A Zn atom (bonded to 4 O; 3.78 Å from the defect) at an O vacancy (charge +2; the missing O was bonded to 3 Ga; nearest metals Ga at 1.8 Å, Ga at 2.2 Å, Ga at 2.5 Å, Zn at 2.9 Å and Zn at 3.8 Å) in amorphous Ga-Zn oxide (Ga:Zn = 1:1) was studied in HSE06 on r2SCAN geometries (remark: such values missed their lab check; a learned potential made the glass; includes a lasting rearrangement of the glass), where its ⁶⁷Zn quadrupole coupling C_Q (eQV_zz/h) equals 20.6 MHz.